CsRbBeF$_{4}$ in P2$_{1}$/m, no. 11
functional: r2SCAN meta-GGA
electron effective mass m*: 0.52 m_0

RbHg2O2 in P-1
functional: r2SCAN meta-GGA
electron effective mass m*: 0.85 m_0